We ran r²SCAN+D3(BJ) on TiSiC2 (space group No. 8) (remark: doubtful: it includes the strain energy of another functional's geometry) and found that its energy of formation is -0.25 eV/atom.
We ran PBE on CsAgF3 perovskite (space group I4/mcm) and found that its energy of formation is -1.87 eV/atom.
We ran PBEsol on Y2TaNbO8 (space group No. 3) and found that its energy of formation is -3.34 eV/atom.
When TiW3 (space group No. 12) is calculated with PBEsol, the energy of formation is -0.08 eV/atom.
We ran LDA on MoN (space group P63/mmc) and found that its energy of formation is -0.84 eV/atom. In the lab, MoN (phase not stated) shows a formation enthalpy of -70 kJ/mol.
We ran PET-OMAD-S (machine-learned potential) on SnSi2Ge3 (space group P3m1) and found that its energy of formation is 0.07 eV/atom.
When Cs2Pd3Se4 (space group No. 69) is calculated with LDA, the energy of formation is -0.75 eV/atom.
We ran r²SCAN on HfTe2 (space group No. 164) (remark: doubtful: it includes the strain energy of another functional's geometry) and found that its energy of formation is -0.96 eV/atom.
We ran PBEsol on C14 Laves phase LuOs2 and found that its energy of formation is -0.34 eV/atom.
When Pb3Sn2Se2S3 (space group No. 12) is calculated with PBEsol, the energy of formation is -0.50 eV/atom.
When InGaAlAs3 (space group No. 6) is calculated with r²SCAN+D3(BJ) (remark: doubtful: it includes the strain energy of another functional's geometry), the energy of formation is -0.45 eV/atom.
We ran PBE on HfZrN2 (space group No. 123) (remark: doubtful: it includes the strain energy of another functional's geometry) and found that its energy of formation is -1.86 eV/atom.